First-principles data

crystal & case & theory & remark & segregation energy relative to a substitutional site in bulk IrAl (negative = favorable segregation) [eV] \\
\hline
substitutional Ag at the Ir site of the Σ5 (310)[001] symmetric tilt grain boundary in CsCl-type IrAl & substituting for Ir 1.3 Å from the boundary plane, one solute atom per 0.85 nm² & r2SCAN meta-GGA & not checked against measurements & -0.88 \\